| formula | space group | case | functional | remark | D(E) averaged from about 0.4 eV below to about 0.4 eV above E_F [states/eV per atom] |
|---|---|---|---|---|---|
| Ni3ZnC | Pm-3m | Li substituting for Zn, 1 in 8 | optB86b-vdW | - | 0.610 |
| Pd6Sn2P | P31m | Al substituting for Sn, 1 in 12 | GGA-PBEsol | - | 0.243 |
| SnSi7C2 | Cm | neutral Li interstitial, 30-atom cell | HSEsol | - | 0.098 |
| tetragonal Al2CoRh2MnTi2 | P-4m2, No. 115 | - | HSE | doubtful: the average over energy may be far from the value at the Fermi level itself, and can even change the other way | 0.078 |
| SrAl | C2/m | - | r²SCAN | - | 0.616 |
| triclinic Zr4Hf3CN6 | P1, No. 1 | neutral Zr vacancy defect (site 2 of 4), 28-atom simulation cell | r²SCAN+SOC | - | 0.249 |
| tetragonal Pd2RuTa | P4/mmm, No. 123 | Hf substituting for Ta, substituted fraction x = 1/8 | r²SCAN | - | 0.658 |
| orthorhombic Co4Zr3Ge2Si2 | Immm, No. 71 | neutral Zr vacancy defect (12-fold site), 33-atom simulation cell | HSE | - | 0.429 |